1. Hf2SnGeSi2N8 (Pm): MACE-MPA-0 (machine-learned potential) (remark: doubtful: the cell and its end members may not have kept one structure) excess enthalpy over a mechanical mixture of Pm Sn3GeSi2N8 and Pm Hf3GeSi2N8 0.357 meV per atom